Simulation summary

According to r2SCAN+rVV10 with HSE06 band edges, a Zr9S2(101) contact to zinc hexafluorostannate (01-12) (remark: this method failed a lab check: a barrier's change between two metals on one substrate) has an electron barrier height of 0.267 eV and a hole barrier height of 6.06 eV. According to r2SCAN+rVV10 with HSE06 band edges, a titanium disilicide (021) (Cmcm) contact to yttrium scandate (100) (remark: this method failed a lab check: a barrier's change between two metals on one substrate) has an electron barrier height of 2.25 eV and a hole barrier height of 4.05 eV. At the r2SCAN+rVV10 with HSE06 band edges level, an iridium(100) contact to silicon(100) (remark: this method failed a lab check: a barrier's change between two metals on one substrate) shows an electron barrier height of 0.449 eV and a hole barrier height of 0.667 eV. Experimentally, Ir on Si has a Schottky barrier for electrons of 0.77 eV (300 K, n-type) and a Schottky barrier for holes of 0.25 eV ((001) face, laterally homogeneous, image-force corrected, I/V). At the r2SCAN+rVV10 with HSE06 band edges level, P63/mmc Cd(0001) on Fm-3m HfO2(111) (remark: this method failed a lab check: a barrier's change between two metals on one substrate) shows an electron barrier height of 1.23 eV and a hole barrier height of 4.20 eV. According to r2SCAN+rVV10 with HSE06 band edges, a hafnium ditelluride (0001) contact to zinc metatitanate (0001) (remark: this method failed a lab check: a barrier's change between two metals on one substrate) has an electron barrier height of 2.65 eV and a hole barrier height of 2.11 eV. At the r2SCAN+rVV10 with HSE06 band edges level, an iridium oxide (101) contact to Sr2ZnN2(110) (remark: this method failed a lab check: a barrier's change between two metals on one substrate) shows an electron barrier height of 0.953 eV and a hole barrier height of 0.668 eV. According to r2SCAN+rVV10 with HSE06 band edges, P-3m1 TiSe2(0001) on Fm-3m MgO(100) (remark: this method failed a lab check: a barrier's change between two metals on one substrate) has an electron barrier height of 5.59 eV and a hole barrier height of 1.10 eV. At the r2SCAN+rVV10 with HSE06 band edges level, an IrGe(001) contact to c-BN(100) (remark: this method failed a lab check: a barrier's change between two metals on one substrate) shows an electron barrier height of 3.90 eV and a hole barrier height of 1.90 eV. According to r2SCAN+rVV10 with HSE06 band edges, a LiPd(0001) contact to La2GeI2(0001) (remark: this method failed a lab check: a barrier's change between two metals on one substrate) has an electron barrier height of 0.188 eV and a hole barrier height of 0.448 eV. According to r2SCAN+rVV10 with HSE06 band edges, a V3S(110) contact to zinc silicon arsenide (110) (remark: this method failed a lab check: a barrier's change between two metals on one substrate) has an electron barrier height of 1.12 eV and a hole barrier height of 0.577 eV. According to r2SCAN+rVV10 with HSE06 band edges, a Mo3Ge(100) contact to Ba2ZrS4(001) (remark: this method failed a lab check: a barrier's change between two metals on one substrate) has an electron barrier height of -1.21 eV and a hole barrier height of 2.58 eV. At the r2SCAN+rVV10 with HSE06 band edges level, P-62m TaN(11-20) on P212121 BaGeO3(001) (remark: this method failed a lab check: a barrier's change between two metals on one substrate) shows an electron barrier height of 1.80 eV and a hole barrier height of 3.71 eV. At the r2SCAN+rVV10 with HSE06 band edges level, 1L hafnium disulfide/Td-MoTe2 (remark: this method failed a lab check: a barrier's change between two contacts, against spectra) shows an electron barrier height of 0.264 eV and a hole barrier height of 1.79 eV. According to r2SCAN+rVV10 with HSE06 band edges, Pbcn Mo2C(010) on Fmmm Cs2P3(001) (remark: this method failed a lab check: a barrier's change between two metals on one substrate) has an electron barrier height of 1.30 eV and a hole barrier height of 0.0868 eV. At the r2SCAN+rVV10 with HSE06 band edges level, Pm-3n Nb3Ge(110) on Pca21 ZrO2(110), fit 2 (remark: this method failed a lab check: a barrier's change between two metals on one substrate) shows an electron barrier height of 1.22 eV and a hole barrier height of 4.28 eV. According to r2SCAN+rVV10 with HSE06 band edges, a niobium-tin(110) contact to dicalcium aluminate (010) (remark: this method failed a lab check: a barrier's change between two metals on one substrate) has an electron barrier height of 1.38 eV and a hole barrier height of 3.91 eV. According to r2SCAN+rVV10 with HSE06 band edges, a silver(110) contact to ZrGeTe4(010) (remark: this method failed a lab check: a barrier's change between two metals on one substrate) has an electron barrier height of 0.502 eV and a hole barrier height of 0.136 eV. At the r2SCAN with HSE06 band edges level, a zinc/gallium phosphide (001) Schottky junction (remark: this method failed a lab check: a barrier's change between two contacts on one III–V crystal; this method failed a lab check: a barrier's change between two nitrides or other such compounds on Si or Ge) shows an electron barrier height of 1.32 eV and a hole barrier height of 0.919 eV. At the r2SCAN+rVV10 with HSE06 band edges level, R-3m Sb(0001) on Fm-3m MgO(100) (remark: this method failed a lab check: a barrier's change between two metals on one substrate) shows an electron barrier height of 4.34 eV and a hole barrier height of 2.35 eV. According to r2SCAN+rVV10 with HSE06 band edges, Cr(110) on TiO2(110) (brookite structure) has an electron barrier height of 0.303 eV. At the r2SCAN with hybrid band edges level, 4H-SiC covered by a-YO1.09N0.27 (remark: a learned potential made the glass; this method failed a lab check: barrier for electrons) shows a conduction-band offset ΔEc (YO1.09N0.27 relative to 4H-SiC) of -0.317 eV. At the r2SCAN+rVV10 with HSE06 band edges level, a cobalt distannide (101) contact to MgAl2C2(10-11), fit 2 (remark: this method failed a lab check: a barrier's change between two metals on one substrate) shows an electron barrier height of 1.54 eV and a hole barrier height of 0.983 eV. According to r2SCAN+rVV10 with HSE06 band edges, a PdGa(111) contact to molybdenum diselenide (0001) (remark: this method failed a lab check: a barrier's change between two metals on one substrate) has an electron barrier height of 0.517 eV and a hole barrier height of 0.885 eV. At the r2SCAN+rVV10 with HSE06 band edges level, an aluminum(111) contact to strontium germanate (11-1), fit 2 (remark: this method failed a lab check: a barrier's change between two metals on one substrate) shows an electron barrier height of 0.369 eV and a hole barrier height of 4.90 eV.